{"formula": "a bilayer of α-In2Se3 (fourfold side down) in AbBcA CbBaC stacking", "case": "sites lettered from the bottom, anions in capitals", "xc": "r²SCAN+rVV10", "remark": "rough, as the gap is nearly or fully closed; a layer's own planes slip at some shifts, so it may keep its form only by symmetry", "interlayer spacing between the facing atomic planes [Å]": 3.099, "interlayer shear mode of rigid layers [cm-1]": 12.1, "interlayer breathing mode of rigid layers [cm-1]": 21.1}
{"formula": "MoSi2(110) surface step SiHCl(a) → SiH(a) + Cl(a) (tetragonal phase, Mo/Si-terminated)", "xc": "RPBE//rev-vdW-DF2", "activation barrier from the adsorbed reactant [eV]": 0.24}
{"formula": "am-InGaZnO4", "case": "O atom (neighbours Zn at 1.91 Å (which has 4 O), Zn at 2.06 Å (5 O), In at 2.09 Å (5 O), In at 2.28 Å (6 O)), defect-free, quenched sample 6, 1 eV broadening, energy scale calibrated to ZnO's measured peak", "xc": "r²SCAN with half a core hole", "remark": "such values missed their lab check; a learned potential made the glass", "peak energy of the O K-edge absorption (5th of 5 peaks) [eV]": 544.7}
{"formula": "CCO(ads) → C2(ads) + O(ads) on the W(110) surface", "xc": "rev-vdW-DF2", "remark": "not checked against measurements", "reaction energy (each species adsorbed separately) [eV]": -2.29}
{"formula": "dissociation of adsorbed cyclo[CH(SiH)CHCHCHCH] into adsorbed Cp and adsorbed SiH on Ru/Si-terminated CsCl-type RuSi(110)", "xc": "rev-vdW-DF2", "remark": "the saddle has no imaginary mode on a rigid slab", "Si-C distance in the transition state (breaking bond) [Å]": 2.71, "net Bader charge on the adsorbate in the transition state [e]": -0.23, "zero-point correction to the forward barrier [eV]": -0.02}
{"formula": "gas-phase reaction Si(CH3)3(N(CH3)2) + HOSiH2OSiH2OH → Si(CH3)3(OSiH2OSiH2OH) + HN(CH3)2", "case": "second reactant: a molecular model of a pair of neighbouring silanols; surface modeled: silica", "xc": "ωB97M-V//ωB97X-D3(BJ)", "Eckart tunneling factor at the highest transition state (100 °C)": 1, "Eckart tunneling factor at the highest transition state (200 °C)": 1, "Eckart tunneling factor at the highest transition state (300 °C)": 1, "Eckart tunneling factor at the highest transition state (400 °C)": 1}
{"formula": "atomic B on the Co/Si-terminated CoSi(100) surface", "case": "1.3 B atoms/nm², most stable site", "xc": "rev-vdW-DF2", "remark": "this method missed its lab check on pure metals; the clean slab may be magnetic; run without spin, though it may be magnetic", "adsorption energy (B taken from gaseous BH3 minus 3/2 H2, negative if exothermic) [eV]": 0.06}
{"formula": "Ge-Ge bond cleavage by HF in the germanium cluster model GeH2(OH)-GeH3 in water", "case": "3 further explicit waters, etchant at 1 mol/L, associative path", "xc": "r²SCAN-D4/SMD//B3LYP-D4", "remark": "this method missed its lab check; no saddle was found, so a constrained structure stands in for it; in ωB97M-V/SMD it lies below a neighboring minimum, so is no barrier from that side", "Gibbs energy of the second transition state relative to the separated reactants (Ge-Ge breaks, 25 °C) [kJ/mol]": 134.3}
{"formula": "GaAs", "case": "Cu-on-Ga substitution, charge -2, no free-carrier scattering, 1e20 defects/cm³", "xc": "HSE06 (partly with r²SCAN force constants) + T-matrix and Boltzmann transport", "remark": "the same calculation in r2SCAN missed its lab check on dopants that give free carriers; the defect's scattering is probably a little low; the change in the bonds probably reaches beyond the atoms calculated", "lattice thermal conductivity at 300 K (with only the defect's force-constant change) [W/(m K)]": 35.0}
{"formula": "alpha-quartz SiO2", "sg": "P3221", "case": "As on Si's site next to interstitial H, charge +1, spin 1/2, about C1 symmetry, nucleus: O with 1 Si at 1.66 Å and 1 As at 1.71 Å, 1.71 Å from the atom with the most spin", "xc": "r²SCAN on HSE06 geometries", "remark": "this charge is never the stable one", "quadrupole coupling eQVzz/h of ¹⁷O [MHz]": -7.79, "net spin on the atom (in its Voronoi cell) [electrons]": 0.106}
{"formula": "the reaction HCN* → CN* + H* on Al/Co-terminated CoAl(110)", "xc": "rev-vdW-DF2", "remark": "not checked against measurements", "reaction energy (each species adsorbed separately) [eV]": -0.03}
{"formula": "Cl-loss channel forming RhH⁻ in DEA to gaseous RhHCl", "xc": "r²SCAN-D4//ωB97X-D3(BJ)", "remark": "not checked against measurements", "thermochemical threshold energy at 0 K [eV]": 2.39}
{"formula": "one Hf atom on free-standing graphene with a Stone-Wales defect", "xc": "rev-vdW-DF2 on r²SCAN+rVV10 geometries", "remark": "not checked against measurements", "barrier to pass through the sheet from where it lands [eV]": 3.58}
{"formula": "titanium-doped HfO2 in the polar Pca2_1 phase, Ti on 6.25% of cation sites", "case": "(111) film at -1% biaxial strain, one quasi-random Hf30Ti2O64 cell, uniform polarization reversal through the tetragonal structure", "xc": "DFT (LDA)", "remark": "not checked against measurements; the tetragonal structure is distorted", "switching barrier [meV per formula unit]": 80.2, "energy of the reversed state relative to the start, with the dopants left in place [meV per formula unit]": 0.3, "spontaneous polarization (half the charge switched along c) [μC/cm²]": 59.7}
{"formula": "gas-phase reaction Ru(allyl)2(cod) + NH3 → Ru(allyl)(NH2)(cod) + propene", "case": "cod: 1,5-cyclooctadiene", "xc": "PBE0-D3(BJ)", "remark": "not checked against measurements", "reaction enthalpy at 298 K [kJ/mol]": 88.5, "reaction entropy at 298 K and 1 bar [J/(mol K)]": 58}
{"formula": "TiSi2", "sg": "Fddd, #70", "case": "(111)-oriented surface, C54 structure, axes b < a < c, 18.6 Å slab, relaxed in the 1×1 cell, cut between atomic planes 0.28 Å apart, with Si outermost on both sides, for the Si atom 0.64 Å below the outermost atom", "xc": "DFT (r2SCAN)", "outward displacement from the bulk site [Å]": -0.03, "lateral displacement from the bulk site [Å]": 0.13, "Bader charge [e]": -0.75, "shortest Si-Si distance [Å]": 2.394}
{"formula": "Cl–Pd pair (neutral atoms, isolated)", "case": "lowest electronic state found", "xc": "scalar-relativistic r²SCAN", "highest occupied orbital energy (2 Å apart) [eV]": -5.87}
{"formula": "reaction Ta((CH3)3CN)(N(CH3)2)3(g) + 3/2 [Al(N(CH3)2)3]2(g) → Al3Ta(s) + CH3C(CH2)CH3(g) + 13/2 HN(CH3)2(g) + 9/2 CH3NCH2(g) + 2 HCN(g) + 3/2 H2(g)", "xc": "r²SCAN+rVV10//rev-vdW-DF2", "remark": "this method missed its lab check, putting depositions too far uphill", "electronic reaction energy [eV]": 15.97, "reaction free energy with each gas at 1 bar (200 °C) [eV]": 4.89, "reaction free energy with each gas at 1 bar (300 °C) [eV]": 2.81, "reaction free energy with each gas at 1 bar (400 °C) [eV]": 0.74}
{"formula": "amorphous oxide of In and Ga in the atomic ratio 1:2", "case": "In atom (with a share of the trapped electrons; neighbours O at 2.21, 2.28, 2.32 and 2.48 Å; nearest metal Ga at 2.95 Å; 1.77 Å from the defect) at an O vacancy (charge 0; the missing O was bonded to 2 In and 2 Ga; nearest metals Ga at 1.8 Å, In at 1.8 Å, Ga at 2.2 Å, In at 2.8 Å and Ga at 3.5 Å)", "xc": "DFT (r2SCAN)", "remark": "a learned potential made the glass; includes a lasting rearrangement of the glass", "gain of s electrons in the atom's sphere (relative to the same atom without the defect)": 0.24}
{"formula": "the gas-phase reaction Ru(EtCp)(dmpd) → Ru(cyclo[C(CH2)CHCHCHCH])(dmpd) + CH3", "case": "dmpd: 2,4-dimethylpentadienyl", "xc": "rev-vdW-DF2//PBE0-D3(BJ)", "remark": "not checked against measurements", "reaction enthalpy at 298 K [kJ/mol]": 318.4}
{"formula": "amorphous phase of In-Ga-Zn-O with 1:1:4 cation stoichiometry", "case": "Ga atom (bonded to 4 O at 1.81 to 1.84 Å), defect-free, quenched sample 4", "xc": "LAK on r²SCAN geometries", "remark": "such values missed their lab check; a learned potential made the glass", "quadrupole coupling C_Q of ⁷¹Ga [MHz]": -11.1}
{"formula": "α-BeO", "xc": "hybrid DFT (HSE06)", "distance from Be to O (the 3 nearest O) [Å]": 1.64, "stretching force constant between Be and O (the 3 nearest O) [eV/Å²]": 5.5, "distance from Be to O (the 4th nearest O) [Å]": 1.65, "stretching force constant between Be and O (the 4th nearest O) [eV/Å²]": 5.1}
{"formula": "In3Ni2", "sg": "P-3m1, #164", "case": "r2SCAN structure", "xc": "PBEsol + Boltzmann transport with a constant mean free path", "remark": "the same calculation in r2SCAN missed its lab check", "apparent carrier density from the size of the mean Hall coefficient at 295 K [×10²² cm⁻³]": 2.97, "Hall mobility at 295 K per nm of mean free path [cm²/(V s)]": 1.48}
{"formula": "surface reaction RhCl3* → RhCl2* + Cl* on the Si-terminated MnP-type RhSi(011) surface (axes b < a < c)", "xc": "RPBE//rev-vdW-DF2", "remark": "this method puts whole depositions too far uphill", "reaction energy (each species adsorbed separately) [eV]": -0.81}